DFT results

According to PW6B95-D3(BJ)//ωB97X-D3(BJ), the gas-phase oxidative addition Mo(CH2CHCH2)Cp(CO) + HI → MoH(CH2CHCH2)CpI(CO) (remark: the same calculation in ωB97M-V missed its lab check on transition metals' reaction enthalpies; the path may end in a higher isomer of the product) has a ΔrH(298 K) of -156.3 kJ mol⁻¹.
At the DD-r2SCAN level, a nearest-neighbor Fe_Ga–Va_Ga pair in GaN (N↑ − N↓ equivalent to 2 μB at q = 0 and 3 μB at q = -1) (remark: the spin is unsure; may be a broken-symmetry spin state; such values missed their lab check) shows a luminescence band width at 0 K for capture of a hole by the defect with charge -1 of 0.34 eV.
At the r2SCAN+rVV10 level, the etch step HF(g) → F (on 1 Zn) + H (on 1 S), with the surface's Zn-S parted (HF splitting its H-F bond, starting over Zn and S) on bare zinc-blende ZnS(110) (1.22 nm² cell) (remark: not checked against measurements; the product is barely a minimum) shows a barrier height for the reverse reaction of 0.00 eV.
According to HSE06 hybrid DFT, a nearest-neighbor Al_Si–P_Si pair in zircon (ZrSiO4) (lowest-energy configuration for each charge state) (remark: the pair may not be bound; not checked against measurements) has a CTL (0/-2) referenced to the valence band edge, cell volume changed hydrostatically by -1.5% of 5.955 eV, a CTL (0/-2) referenced to the valence band edge, cell volume changed hydrostatically by +1.5% of 5.781 eV, an ε(0/-2) − E_VBM at -2% biaxial (001) strain of 5.912 eV, an ε(0/-2) − E_VBM at +2% biaxial (001) strain of 5.815 eV, an ε(0/-2) − E_VBM for the lowest-energy orientation under [100] uniaxial stress at -1% strain of 5.876 eV and an ε(0/-2) − E_VBM for the lowest-energy orientation under [100] uniaxial stress at +1% strain of 5.851 eV.